Calculated properties

Ti2Nb2SiB6 (P-6m2)
functional: r2SCAN meta-GGA
heat of formation: -0.90 eV/atom

K2Na7Ti3AlAs8 (C2)
functional: DFT (PBEsol)
heat of formation: -0.53 eV/atom

tantalum monoxide (Pm-3m, No. 221)
functional: r2SCAN meta-GGA
heat of formation: -2.16 eV/atom

TaNi (Pmma)
functional: r2SCAN meta-GGA
heat of formation: -0.14 eV/atom

Ti3PbO7 (C2/c, No. 15)
functional: r2SCAN meta-GGA
heat of formation: -2.94 eV/atom

CeLi2Cl6 (P4_2/mnm, No. 136)
functional: r2SCAN meta-GGA
heat of formation: -2.15 eV/atom

GdHg15Be4AsSe19 (P1)
functional: r2SCAN+rVV10
heat of formation: -0.43 eV/atom

Y2(CN2)3 (R-3c)
functional: HSE06 hybrid DFT
heat of formation: -0.84 eV/atom